Computed values

PBEsol run on SnYZn (Ima2, #46) finished: volume per atom = 22.2 Å³ per atom
PET-OMAD-S (machine-learned potential) run on Ga4N2PSb (I-42m, #121) finished: G_VRH = 50.37 GPa, Young's modulus (Voigt–Reuss–Hill average) = 129.1 GPa, elastic stiffness constant C11 = 154.2 GPa, elastic stiffness constant C12 = 80.34 GPa, elastic stiffness constant C13 = 65.69 GPa, elastic stiffness constant C33 = 153.3 GPa
HSE06@PBE run on B4GaP5 (Cm, #8), (001) in-plane biaxial strain of +1.2% finished: theoretical energy band gap = 1.19 eV
HSE06@PBE run on HfOS3Sn (Cm, #8), +1.2% axial strain in the [010] direction finished: theoretical energy band gap = 1.36 eV
CHGNet 0.3.0 (machine-learned potential) run on cubic BaO3Sn (Pm-3m, #221) (remark: without LO-TO splitting) finished: top zone-centre optical mode = 512 cm-1; vs experiment: highest zone-centre phonon 723 cm⁻¹ (cubic perovskite, single crystal, LO3 mode, flux-grown, far-IR spectroscopy)
PBEsol run on beta-N4Sn3 finished: calculated density = 5.933 g cm⁻³, mean nearest-neighbour (NN) spacing = 2.026 Å, unit-cell edge length a = 8.814 Å, lattice parameter c = 3.429 Å, mean Sn-site bond distance (CN = 4) = 2.036 Å; vs experiment: N4Sn3 (γ, spinel, Fd-3m): density 7.42 g/cm³
PBE run on HfO8Ta3 (P4/mmm, #123) finished: calculated density = 11.09 g cm⁻³, mean nearest-neighbour (NN) spacing = 2.159 Å, unit-cell edge length a = 3.568 Å, lattice parameter c = 9.988 Å, mean Ta-site bond distance (CN = 4) = 2.152 Å
PBE run on InO3Sc (P63/mmc, #194), using the InGaO3 cell parameters (remark: without LO-TO splitting) finished: top zone-centre optical mode = 713 cm-1
PET-OMat-S (machine-learned potential) run on BiLa2O6Ru (R3, #146), under an applied pressure of 7.5 GPa finished: volume per atom = 14.0 Å³ per atom
vdW-DF-cx run on ordered Ga0.5Al0.5Sb (Cm, #8) finished: effective mass of electrons = 0.03 mₑ
PET-OMAD-S+D3(BJ) (machine-learned potential) run on Al2GaInSb4 (P1, #1), P1 ordering, 54% unlike pairs finished: aggregate compressional wave velocity V_P = 4.081 km/s, aggregate shear-wave velocity V_S = 2.226 km/s, θ_D from elastic constants = 239.9 K
PBEsol run on CdMn3Te4 (P-3m1, #164), ferromagnetic finished: density of states N(E) averaged over approximately E_F ± 0.4 eV = 0.629 states/eV per atom, spin polarization near E_F = -2.74 %, largest single-site spin moment (m_max) = 4.040 μ_B